DFT results

DFT-r2SCAN predicts that CsRh3O6 (Cmcm) has a theoretical density of 5.28 g/cc, a formation energy ΔEcp relative to the most competing phases of 28 meV per atom, a cohesive energy of 4.50 eV/atom and a Fermi-level density of states of 0.75 per eV per atom.